Compound	Symmetry	System	measured	Theory	Remark	Result
Si2B11P	Cm, monoclinic	-	-	DFT-HSE06	-	calculated least direct gap 3.00 eV
CoInTeO5	P2_1, monoclinic	-	-	r2SCAN+U+rVV10	-	largest atomic moment 2.62 μB; lead of parallel spins over the best other order -6.9 meV per magnetic atom
MgCo4NiSi2	P4/mmm, tetragonal	-	-	DFT-PBEsol	-	density 7.26 g/cm³; energy above competing phases 114 meV/atom; states at Fermi level 0.95 per eV per atom
HfZr2Ta2Al2Si	Cmcm	-	-	DFT-r2SCAN	-	shear modulus 93 GPa; Young's modulus 231 GPa
Mg2GaSbN4	Pmn21	-	-	DFT-r2SCAN	-	density 4.79 g/cm³; energy above competing phases 0 meV/atom; cohesive energy 4.06 eV/atom
BaCr2Te4	P2_1/m, monoclinic	-	-	DFT-r2SCAN	the magnetic order is undecided	largest atomic moment 3.21 μB; magnetisation 0.00 T; lead of parallel spins over the best other order -1 meV per magnetic atom
PbIn2Se4	Pnma, orthorhombic	-	-	r2SCAN+rVV10	-	shear modulus 25 GPa; Young's modulus 66 GPa
ZnSbCl7	C2, monoclinic	-	-	r2SCAN+rVV10	-	energy of formation -1.1 eV/atom
Pd2S	Pbam, orthorhombic	-	-	r2SCAN+rVV10	-	density 8.28 g/cm³; energy above competing phases 49 meV/atom; cohesive energy 4.28 eV/atom; states at Fermi level 0.22 per eV per atom
Ni2GeO4	Fd-3m	(310) surface	-	r2SCAN+U	-	surface energy 1.9 J/m2
Mg3V2O8	Cmce	-	density 3.473 g/cm³ (orthorhombic, calculated from X-ray cell)	DFT-r2SCAN	-	density 3.52 g/cm³; energy above competing phases -28 meV/atom; cohesive energy 5.70 eV/atom
Mn2VS4	P-1, triclinic	-	-	DFT-r2SCAN	-	energy of formation -1.1 eV/atom
chalcopyrite BeSiP2(110) surface	-	-	-	DFT-r2SCAN	-	ionization energy 5.8 eV
Pb2InGaTe5	I4/mmm, tetragonal	-	-	r2SCAN+rVV10	-	density 6.26 g/cm³; energy above competing phases 163 meV/atom; cohesive energy 2.99 eV/atom; states at Fermi level 0.06 per eV per atom
CaMnBeP2(201) surface	P2_1/m, monoclinic	-	-	DFT-r2SCAN	-	surface energy 0.6 J/m2
MoSbO4	Pna2_1, orthorhombic	-	-	r2SCAN+U	the magnetic order is undecided	largest atomic moment 0.51 μB; magnetisation 0.14 T; lead of parallel spins over the best other order 0.0 meV per magnetic atom
GdNiO2	C2/m	-	-	DFT-HSE06	-	energy of formation -2.5 eV/atom
Mo2NF3	Amm2	-	-	r2SCAN+U	-	energy of formation -1.6 eV/atom
TeSe2	P-3m1, trigonal	without spin polarization	-	r2SCAN+rVV10	-	volume 27 Å³/atom
MnCoIr2	P6_3/mmc, hexagonal	-	-	DFT-r2SCAN	-	largest atomic moment 3.64 μB; magnetisation 0.00 T; size of the spin polarisation at Fermi level 0.00 %; lead of parallel spins over the best other order -165 meV per magnetic atom
Ta3Bi	Pm-3n	-	-	r2SCAN+rVV10	-	energy of formation 0.2 eV/atom
SrSc2O2	P4/mmm, tetragonal	-	-	DFT-r2SCAN	-	energy of formation -2.5 eV/atom
CuCo(SCN)4	P2/m	-	-	r2SCAN+rVV10	-	density 2.69 g/cm³; energy above competing phases 358 meV/atom; cohesive energy 4.91 eV/atom
C5H4	P2_1/m, monoclinic	scheme: MBD, parts: chains	-	HSE06+TS (on r2SCAN+rVV10's structures)	-	binding energy of chains in HSE06+TS 484 meV/Å
SnVO3F	C2/m, monoclinic	-	-	r2SCAN+rVV10	-	energy of formation -2.3 eV/atom
ZrTi2Nb	P4/mmm, tetragonal	-	-	DFT-r2SCAN	-	energy of formation 0.1 eV/atom
CsEu2F7	Fd-3m, cubic	-	-	r2SCAN+rVV10	the magnetic order is undecided	largest atomic moment 5.92 μB; magnetisation 0.00 T; lead of parallel spins over the best other order -1 meV per magnetic atom
AlAsF6	R-3	-	-	r2SCAN+rVV10	-	density 3.80 g/cm³; energy above competing phases 181 meV/atom; cohesive energy 4.44 eV/atom
Eu3Cu2Se4	P3, trigonal	-	-	DFT-r2SCAN	-	volume 25 Å³/atom
FeInTeO6	P-421m	-	-	DFT-HSE06	-	mean altermagnetic splitting in HSE06 0.074 eV
ordered Cs0.5Li0.5MnP	P4/nmm, tetragonal	u: 6.0	-	the RPA on the spins' coupling (on r2SCAN+U's orbitals)	-	lead of parallel spins by the RPA -342 meV per magnetic atom
Ni4Pd13Sn3	Pmm2	-	-	DFT-r2SCAN	-	density 11.13 g/cm³; energy above competing phases 34 meV/atom; cohesive energy 4.36 eV/atom; states at Fermi level 0.48 per eV per atom